transition-state theory on r2SCAN+rVV10 (no better than guessing on published processes) gives the initial uptake of HfI4 after the inhibitor bis(dimethylamino)dimethylsilane (100 Pa; a layer with a one-molecule gap in each cell wherever it stays) on bare Cu(111) versus amorphous HfO2 with 6.7 OH per nm² (precursor at 10 Pa) (remark: this method missed its lab check on sticking probabilities; first steps on ideal surfaces, not a film's selectivity; one patch of a glass that a learned potential made; this approach missed its lab check on selectivity; uptake on Cu(111) may be too high; uptake on HfO2 is rough) a log10 of the uptake rate on Cu(111) over that on HfO2 (150 °C) of 0.0, a log10 of the uptake rate on Cu(111) over that on HfO2 (250 °C) of 0.0 and a log10 of the uptake rate on Cu(111) over that on HfO2 (350 °C) of 0.0.